DFT results

- gas-phase dissociation BMe(OMe)2 → B(OMe)2 + CH3: B2GP-PLYP-D3(BJ)//ωB97X-D3(BJ) (remark: not checked against measurements) BDE at 0 K 4.40 eV
- the aqueous equilibrium [Ru(NO3)(H2O)5]⁺ ⇌ [Ru(NO3)(OH)(H2O)4] + H⁺, ligand, in any protonation state: nitrate: r2SCAN-D4/SMD//B3LYP-D4 with no outer waters and a literature proton hydration energy (remark: the same calculation in ωB97M-V/SMD missed its lab check; the method's mean absolute error on like measurements is 4.0 log units) ionisation constant pKa at 25 °C 10.3